Computed values

GFN1-xTB (tight binding) gives the Li_Si defect (next to 1 C) in cubic Si7C (space group P-43m) (substitution level 1/28) a density of states within about 0.4 eV of the Fermi level of 0.274 states/eV per atom.